Calculated properties

1. underdense amorphous InGaZnO4 of density 5.53 g/cm³, O atom (bonded to 1 In and 2 Ga; 3.28 Å from the defect) at interstitial H (charge +1; as a hydroxyl; nearest metals Ga at 2.4 Å, Ga at 2.5 Å, In at 2.7 Å, Ga at 2.8 Å and In at 3.5 Å): HSE06 on r2SCAN geometries (remark: such values missed their lab check; a learned potential made the glass; the sign means little, as η is near 1) quadrupole coupling C_Q of ¹⁷O 3.79 MHz